Calculated properties

We ran r2SCAN on rhombohedral Pt6Al5In3Si in R3, #146 and found that its bulk modulus B is 156 GPa.
When Ta4Nb3N7 in P-6m2 is calculated with N12, the bulk modulus B is 355 GPa.
We ran PET-OMat-S (machine-learned potential) on hexagonal ordered Zr6IrTe1.5Se0.5 in P-6, #174 and found that its bulk modulus B is 109 GPa.
When HfTaFe4 in F-43m is calculated with HISS, the bulk modulus B is 159 GPa.